Computed values

gaseous Y(OH)(OiPr)2, name: hydroxodiisopropoxoyttrium
functional: ωB97M-V without VV10//ωB97X-D3(BJ)
remark: not checked against measurements
isotropic static electronic polarizability: 18.9 Å^3

gaseous Se(OiPr)2, name: diisopropoxoselenium
functional: ωB97M-V without VV10//ωB97X-D3(BJ)
remark: not checked against measurements
isotropic static electronic polarizability: 16.9 Å^3

gaseous Mn(iPr-amd)2, name: bis(N,N'-diisopropylacetamidinato)manganese
functional: ωB97M-V without VV10//ωB97X-D3(BJ)
remark: not checked against measurements
isotropic static electronic polarizability: 38.5 Å^3

gaseous TiCl3(dmp), name: trichloro(3-dimethylaminopropyl)titanium
functional: ωB97M-V without VV10//ωB97X-D3(BJ)
remark: not checked against measurements
isotropic static electronic polarizability: 22.1 Å^3